Si supercell with 1 C and 2 H inserted (structure 434165); DFT-r2SCAN; E − E_initial: -0.73 eV